| Compound | Case | Functional | Remark | ⁶⁹Ga quadrupole coupling constant [MHz] | Voronoi atomic spin population ρ [electrons] |
|---|---|---|---|---|---|
| wurtzite GaN | vacancy-Mg pair (VN–MgGa), charge +1, spin 1/2, about Cs symmetry, nucleus: Ga with 3 N at 1.89 Å, 3.55 Å from the atom with the most spin | r²SCAN on HSE06 geometries | this charge is never the stable one | 86.3 | 0.130 |